{"compound": "α-cristobalite SiO2(101) with 4.9 single silanols per nm²", "system": "surface O atom (bonded to H and Si, and to Hf of the adsorbate; level with the adsorbate-free surface's top heavy atom) beside the adsorbed product of the step O-Hf(NEtMe)3* + H2 → O-HfH(NEtMe)2* + HNEtMe (earlier: Hf(NEtMe)4 binds at O-H and loses NEtMe as HNEtMe), coverage 0.61 per nm²", "method": "PBEsol ΔSCF on r²SCAN+rVV10 geometries", "remark": "its lab check passed, but had no case like this; the product may have lower forms", "core-level O 1s binding energy (from the vacuum level of the adsorbate-free surface, calibrated to one measured line) [eV]": 538.85, "core-level O 1s binding-energy shift (relative to the substrate's own line) [eV]": 0.90}